First-principles data

According to r2SCAN+rVV10, the (010) TiNiLa2O6 surface (No. 14) (8.3 Å thin film) has a magnetization M of 0.2 μB/atom.
According to HSE06 hybrid DFT, N_i⁰ in Ti11Sb5 (No. 5) (supercell of 32 atoms, under antimony-rich conditions) (remark: doubtful: it includes the strain energy of another functional's geometry) has a ΔEf of -2.1 eV.
At the r2SCAN+SOC level, B_i⁰ in Ir4YCa (No. 216) (simulation box of 24 atoms) shows an average DOS within approximately ±0.4 eV of the Fermi level of 0.686 states/eV per atom.
At the HSE06 hybrid DFT level, the (001) AlTi8Sb2 surface (No. 12) (12.7 Å thin film) (remark: doubtful: it includes the strain energy of another functional's geometry) shows a surface energy per unit area of 1.5 J/m2.
According to DFT (PBEsol), MoTa2Si2C5 (No. 156) has an average DOS within approximately ±0.4 eV of the Fermi level of 0.432 states/eV per atom.
At the r2SCAN meta-GGA level, the (10-11) Co2Sb3 surface (No. 167) (10.5 Å thin film) shows an average nearest-neighbor distance of 2.444 Å, a slab thickness between the outermost nuclei of 9.401 Å and a minimum interatomic distance of 2.392 Å.
According to r2SCAN meta-GGA, the (100) Sn2Cu surface (No. 62) (10.7 Å thin film) has a workfunction of 4.4 eV.
At the DFT (PBEsol) level, CuAu2Sr (No. 166) shows an atomic volume of 22 Å³/atom.
At the DFT-LDA level, AlCs2H3F2 (No. 38) shows an atomic volume of 18 Å³/atom.
At the TASK level, Al2Li2SeTe3 (No. 5) (remark: doubtful) shows a mh* (harmonic average over directions) of 0.597 mₑ.
According to DFT-LDA, v_Ba⁰ in Bi4Pd3CaBa2 (No. 115) (30-atom simulation cell, with respect to the elemental phases) (remark: doubtful: it includes the strain energy of another functional's geometry) has a ΔEf of 4.3 eV.
According to PET-OMat-S (machine-learned potential), Sn_Ge⁰ in ordered Sn0.25Ge0.125Si0.625 (No. 35) (32-atom simulation cell, with respect to the elemental phases) has a ΔEf of 0.4 eV.